First-principles data

We ran r2SCAN meta-GGA on KYCu2P2 [#164] and found that its ΔHf is -0.9 eV atom⁻¹.

We ran r2SCAN meta-GGA on Pd2Ag5Au4 [P2/m] and found that its ΔHf is 0.0 eV atom⁻¹.

We ran r2SCAN meta-GGA on Sc2Ir4AlSi3 [#115] and found that its ΔHf is -1.0 eV atom⁻¹.

When Na3UNp2S6 [#12] is calculated with r2SCAN meta-GGA, the ΔHf is -1.9 eV atom⁻¹.

When SrEuGe2N4 [#82] is calculated with r2SCAN meta-GGA, the ΔHf is -0.7 eV atom⁻¹.

We ran r2SCAN meta-GGA on LaPdAg [#51] and found that its ΔHf is -0.6 eV atom⁻¹.

We ran r2SCAN+rVV10 on Sr6Ge2NS [#14] and found that its ΔHf is -1.0 eV atom⁻¹.

When La2Ni4PdAs3 [#115] is calculated with r2SCAN meta-GGA, the ΔHf is -0.8 eV atom⁻¹.

We ran r2SCAN meta-GGA on PdRuF5 [#2] and found that its ΔHf is -1.6 eV atom⁻¹.

When Na3Ba7Pt2 [#65] is calculated with r2SCAN meta-GGA, the ΔHf is -0.4 eV atom⁻¹.

We ran r2SCAN meta-GGA on Fe2PdP [#63] and found that its ΔHf is -0.3 eV atom⁻¹.

When Sn2GeAsP2 [#42] is calculated with r2SCAN meta-GGA, the ΔHf is 0.0 eV atom⁻¹.

When Rb2ZrBr4Cl2 [#139] is calculated with r2SCAN+rVV10, the ΔHf is -2.0 eV atom⁻¹.

When SmAlGe [#109] is calculated with r2SCAN meta-GGA, the ΔHf is -0.8 eV atom⁻¹.

When TiW5Cr6 [#71] is calculated with r2SCAN meta-GGA, the ΔHf is 0.1 eV atom⁻¹.

When ScNb3Se6 [P63/mcm] is calculated with r2SCAN meta-GGA, the ΔHf is -1.3 eV atom⁻¹.

We ran r2SCAN meta-GGA on ScRu6Al5 [Immm] and found that its ΔHf is -0.7 eV atom⁻¹.

When TlRhUS3 [#63] is calculated with r2SCAN meta-GGA, the ΔHf is -1.1 eV atom⁻¹.

When Ti6CoSb2 [P-62m] is calculated with r2SCAN meta-GGA, the ΔHf is -0.5 eV atom⁻¹.

When Zr6PtSn [#200] is calculated with r2SCAN meta-GGA, the ΔHf is -0.5 eV atom⁻¹.

We ran r2SCAN+rVV10 on RbCaInCl6 [#163] and found that its ΔHf is -2.1 eV atom⁻¹.

We ran r2SCAN+rVV10 on KDy(C2O4)(SO4)·H2O [#14] and found that its ΔHf is -1.9 eV atom⁻¹.

We ran r2SCAN meta-GGA on TlSc5S8 [#12] and found that its ΔHf is -2.0 eV atom⁻¹.

We ran r2SCAN meta-GGA on Ti6Fe5Pt [#65] and found that its ΔHf is -0.4 eV atom⁻¹.

When NiCo2PdTe6 [#146] is calculated with r2SCAN meta-GGA, the ΔHf is -0.1 eV atom⁻¹.

We ran r2SCAN meta-GGA on Li4Y3ScS8 [#166] and found that its ΔHf is -2.1 eV atom⁻¹.

We ran r2SCAN meta-GGA on SrNiCu2 [#166] and found that its ΔHf is 0.0 eV atom⁻¹.

When Ce2HfVN5 [#36] is calculated with r2SCAN meta-GGA, the ΔHf is -1.6 eV atom⁻¹.

We ran r2SCAN meta-GGA on CaAuAl6 [#123] and found that its ΔHf is -0.3 eV atom⁻¹.

When Ta4MoIr5 [#123] is calculated with r2SCAN meta-GGA, the ΔHf is -0.6 eV atom⁻¹.

When ScCr2C2 [Fddd] is calculated with r2SCAN meta-GGA, the ΔHf is -0.2 eV atom⁻¹.

We ran r2SCAN meta-GGA on Sr2AgGa3Al4 [#115] and found that its ΔHf is -0.4 eV atom⁻¹.